According to PET-MAD-S 1.6 (machine-learned potential), Cd5S3Se2 (R3m) has a mean atomic volume of 26.7 Å³ per atom. At the SevenNet-0 (machine-learned potential) level, monoclinic Mg₂ZrO₄ (C2/m) shows a mean atomic volume of 13.4 Å³ per atom.